{"formula": "BaPt₂Si₄", "sg": "I4/mmm", "xc": "r2SCAN", "nearest-neighbour Pt–Si distance [Å]": 2.36, "nearest-neighbour Ba–Si distance [Å]": 3.57}
{"formula": "Ca₇HfN₆", "sg": "Ibam", "xc": "r2SCAN", "nearest-neighbour Hf–N distance [Å]": 2.05, "nearest-neighbour Ca–N distance [Å]": 2.36}
{"formula": "SrLaAgZn", "sg": "F-43m", "xc": "r2SCAN", "nearest-neighbour La–Ag distance [Å]": 3.31, "nearest-neighbour Sr–Ag distance [Å]": 3.31, "nearest-neighbour Sr–Zn distance [Å]": 3.31}
{"formula": "Sr₂MnSbO₆", "sg": "I4/m", "xc": "r2SCAN+U", "nearest-neighbour Mn–O distance [Å]": 1.93, "nearest-neighbour Sb–O distance [Å]": 1.96, "nearest-neighbour Sr–O distance [Å]": 2.62}
{"formula": "ZnAl6", "sg": "Cmcm", "xc": "r2SCAN", "nearest-neighbour Zn–Al distance [Å]": 2.51, "nearest-neighbour Al–Al distance [Å]": 2.69}
{"formula": "TlCrGeSe₃", "sg": "P2₁/m", "xc": "r2SCAN+rVV10", "nearest-neighbour Ge–Se distance [Å]": 2.45, "nearest-neighbour Cr–Se distance [Å]": 2.50, "nearest-neighbour Tl–Se distance [Å]": 3.18}
{"formula": "Zr2NbIr", "sg": "P4/mmm", "xc": "r2SCAN", "nearest-neighbour Zr–Ir distance [Å]": 2.89, "nearest-neighbour Zr–Nb distance [Å]": 2.89}
{"formula": "Hf2V2GeSi", "sg": "P4mm", "xc": "r2SCAN", "nearest-neighbour V–Si distance [Å]": 2.53, "nearest-neighbour V–Ge distance [Å]": 2.58, "nearest-neighbour Hf–Si distance [Å]": 2.71, "nearest-neighbour Hf–Ge distance [Å]": 2.72}
{"formula": "Y4Mg7Si6", "sg": "C2/m", "xc": "r2SCAN", "nearest-neighbour Mg–Si distance [Å]": 2.56, "nearest-neighbour Y–Si distance [Å]": 2.98}
{"formula": "C14H8Cu2N6O", "sg": "C2/c", "xc": "r2SCAN+rVV10", "nearest-neighbour C–H distance [Å]": 1.08, "nearest-neighbour C–N distance [Å]": 1.17, "nearest-neighbour C–O distance [Å]": 1.35, "nearest-neighbour Cu–C distance [Å]": 1.85}
{"formula": "CaCu₆Sb₂", "sg": "P4/mmm", "xc": "r2SCAN", "nearest-neighbour Cu–Cu distance [Å]": 2.48, "nearest-neighbour Cu–Sb distance [Å]": 2.59, "nearest-neighbour Ca–Sb distance [Å]": 3.37}
{"formula": "Mg₄Pd₇Au", "sg": "P1̄", "xc": "r2SCAN", "nearest-neighbour Mg–Pd distance [Å]": 2.68, "nearest-neighbour Mg–Au distance [Å]": 2.73}
{"formula": "ZrCu₂Zn", "sg": "P6₃/mmc", "xc": "r2SCAN", "nearest-neighbour Cu–Zn distance [Å]": 2.52, "nearest-neighbour Zr–Cu distance [Å]": 2.66}
{"formula": "V₄WCr₅", "sg": "P4/mmm", "xc": "r2SCAN", "nearest-neighbour V–Cr distance [Å]": 2.54, "nearest-neighbour W–Cr distance [Å]": 2.59}
{"formula": "Ba₂MgPt₄In₃", "sg": "P4̄m2", "xc": "r2SCAN", "nearest-neighbour Pt–In distance [Å]": 2.71, "nearest-neighbour Mg–Pt distance [Å]": 2.74, "nearest-neighbour Ba–Pt distance [Å]": 3.49}
{"formula": "FrCrP₂S₇", "sg": "C2", "xc": "r2SCAN+rVV10", "nearest-neighbour P–S distance [Å]": 2.01, "nearest-neighbour Cr–S distance [Å]": 2.41, "nearest-neighbour Fr–S distance [Å]": 3.57}
{"formula": "CaY₄Mg₅", "sg": "P4/mmm", "xc": "r2SCAN", "nearest-neighbour Y–Mg distance [Å]": 3.30, "nearest-neighbour Ca–Mg distance [Å]": 3.43}
{"formula": "BaFeF₅", "sg": "P2₁/c", "xc": "r2SCAN+U", "nearest-neighbour Fe–F distance [Å]": 1.90, "nearest-neighbour Ba–F distance [Å]": 2.65}
{"formula": "Cu₆InSn", "sg": "Pmm2", "xc": "r2SCAN", "nearest-neighbour Cu–Cu distance [Å]": 2.54, "nearest-neighbour Cu–In distance [Å]": 2.71, "nearest-neighbour Cu–Sn distance [Å]": 2.71}
{"formula": "ZrTiAl", "sg": "Cmcm", "xc": "r2SCAN", "nearest-neighbour Ti–Al distance [Å]": 2.76, "nearest-neighbour Zr–Ti distance [Å]": 2.92}
{"formula": "La₂MnPd₄As₃", "sg": "P4̄m2", "xc": "r2SCAN", "nearest-neighbour Pd–As distance [Å]": 2.47, "nearest-neighbour Mn–Pd distance [Å]": 2.56, "nearest-neighbour La–As distance [Å]": 3.23}
{"formula": "KEuCu₂F₈", "sg": "I422", "xc": "r2SCAN+U", "nearest-neighbour Cu–F distance [Å]": 1.89, "nearest-neighbour Eu–F distance [Å]": 2.33, "nearest-neighbour K–F distance [Å]": 2.62}
{"formula": "Au₂ZnAl", "sg": "Cm", "xc": "r2SCAN", "nearest-neighbour Au–Zn distance [Å]": 2.60, "nearest-neighbour Au–Al distance [Å]": 2.63}
{"formula": "Fe₄NiIr₅", "sg": "C2/m", "xc": "r2SCAN", "nearest-neighbour Fe–Ir distance [Å]": 2.60, "nearest-neighbour Ni–Ir distance [Å]": 2.61}
{"formula": "Y6Pt2In", "sg": "Immm", "xc": "r2SCAN", "nearest-neighbour Y–Pt distance [Å]": 2.76, "nearest-neighbour Y–In distance [Å]": 3.14}
{"formula": "barite-type RbClO₄", "xc": "r2SCAN", "nearest-neighbour Cl–O distance [Å]": 1.44, "nearest-neighbour Rb–O distance [Å]": 2.98}
{"formula": "Mg₂IrZn₂", "sg": "C2/c", "xc": "r2SCAN", "nearest-neighbour Zn–Zn distance [Å]": 2.59, "nearest-neighbour Ir–Zn distance [Å]": 2.66, "nearest-neighbour Mg–Zn distance [Å]": 2.69}
{"formula": "Au₅In", "sg": "Cmmm", "xc": "r2SCAN", "nearest-neighbour Au–Au distance [Å]": 2.90, "nearest-neighbour Au–In distance [Å]": 2.92}
{"formula": "Cu₁₀In₇", "sg": "C2/m", "xc": "r2SCAN", "nearest-neighbour Cu–Cu distance [Å]": 2.52, "nearest-neighbour Cu–In distance [Å]": 2.59}
{"formula": "Ag₂GaCrO₄", "sg": "P3̄m1", "xc": "r2SCAN+U", "nearest-neighbour Cr–O distance [Å]": 1.99, "nearest-neighbour Ga–O distance [Å]": 1.99, "nearest-neighbour Ag–O distance [Å]": 2.10}
{"formula": "Y11Mg9Zn4", "sg": "Cmmm", "xc": "r2SCAN", "nearest-neighbour Y–Zn distance [Å]": 2.96, "nearest-neighbour Mg–Zn distance [Å]": 3.04, "nearest-neighbour Y–Mg distance [Å]": 3.25}
{"formula": "K₂Pa₂NpSe₆", "sg": "C2/m", "xc": "r2SCAN+rVV10", "nearest-neighbour Pa–Se distance [Å]": 2.89, "nearest-neighbour Np–Se distance [Å]": 2.94, "nearest-neighbour K–Se distance [Å]": 3.30}